Simulation summary

Pd3PtGe (palladium platinum germanide) (Pm) was studied in PBEsol, where its volume per atom equals 15.6 Å³/atom.

Within AM05, LaNi2P2 (lanthanum nickel phosphide) (I4/mmm) ((001) in-plane biaxial strain of +2%) is found to have a mean density of states in a window of roughly ±0.2 eV centred on EF of 0.385 states/eV per atom, an E_strained − E_unstrained of 8.960 meV/atom and a direction-averaged in-plane stress σip (positive for tension) of 4.816 GPa.